Computed values

| Crystal | Symmetry | Case | Functional | Relative volume change [%] |
|---|---|---|---|---|
| HfSiC2 | P63mc | under 5 GPa pressure | PBEsol | -2.688 |